Calculated properties

When Pca2₁ HfO2 with 12.5% Sc on cation sites, compensated by vacancies on 3.12% of O sites (-2% biaxially strained (001) film, disorder represented by a single Hf28Sc4O62 SQS, concerted polarization flip along the tetragonal pathway) is calculated with HSE06 on r2SCAN+rVV10 geometries (remark: not checked against measurements; the tetragonal structure is distorted), the energy barrier to polarisation reversal, ΔE_b is 50.0 meV per formula unit.

We ran HSE06 on r2SCAN+rVV10 geometries on Pca2₁ ZrO2 with 6.25% In on cation sites, compensated by vacancies on 1.56% of O sites (0% biaxially strained (111) film, disorder represented by a single Zr30In2O63 SQS, concerted polarization flip along the tetragonal pathway) (remark: not checked against measurements) and found that its energy barrier to polarisation reversal, ΔE_b is 29.8 meV per formula unit.

We ran HSE06 on r2SCAN+rVV10 geometries on wurtzite-structure AlN containing 16.7 at.% magnesium and 16.7 at.% hafnium relative to total cations ((0001) film, equibiaxial strain +1%, one SQS realization (Al32Mg8Hf8N48), lowest unconstrained path found for polarization switching in 48 f.u.) (remark: not checked against measurements) and found that its energy barrier to polarisation reversal, ΔE_b is 56.0 meV per formula unit.

We ran PBEsol on polar orthorhombic (Pca21) ZrO2 with V on 6.25% of the cation sites and N on 3.12% of the anion sites (unstressed, a single quasi-random Zr30V2O62N2 supercell, uniform P reversal in which polar and spacer layers trade places) (remark: not checked against measurements) and found that its energy barrier to polarisation reversal, ΔE_b is 28.4 meV per formula unit, its energy difference between the reversed and initial states at fixed dopant positions is 14.1 meV per formula unit and its spontaneous polarisation along c, taken as half the switched charge is 47.3 μC/cm².

We ran r2SCAN+rVV10 on wurtzite ZnO with 8.33% Cd on the cation sublattice (Zn44Cd4O48 SQS (one configuration), (0001) film strained biaxially by +1%, homogeneous +P to -P or reverse switching through the layered hexagonal structure) (remark: not checked against measurements) and found that its energy barrier to polarisation reversal, ΔE_b is 192.8 meV per formula unit, its energy difference between the reversed and initial states at fixed dopant positions is 0.0 meV per formula unit and its spontaneous polarisation along c, taken as half the switched charge is 78.8 μC/cm².

We ran HSE06 on r2SCAN+rVV10 geometries on ZrO2 in space group Pca2₁ (No. 29) ((101)-oriented film under +3% epitaxial (biaxial) strain, coherent switching by the shift-across (SA) path through Pbcm) (remark: not checked against measurements) and found that its energy barrier to polarisation reversal, ΔE_b is 212.7 meV per formula unit.

When wurtzite-structure Al0.67Sc0.33N containing 8.33 at.% zinc and 8.33 at.% silicon relative to total cations (stress-free, one Al24Sc16Si4Zn4N48 SQS, most favourable unconstrained ferroelectric reversal path identified in a cell of 48 f.u.) is calculated with HSE06 on r2SCAN+rVV10 geometries (remark: not checked against measurements), the energy barrier to polarisation reversal, ΔE_b is 59.4 meV per formula unit.

When polar orthorhombic (Pca21) HfO2 with Ca on 6.25% of the cation sites and compensating vacancies on 3.12% of the O sites ((001) film at 0% biaxial strain, one quasi-random Hf30Ca2O62 cell, lowest unconstrained path found for polarization reversal in 32 formula units) is calculated with r²SCAN (remark: not checked against measurements; the path passes a structure below both polar states), the energy barrier to polarisation reversal, ΔE_b is 30.4 meV per formula unit.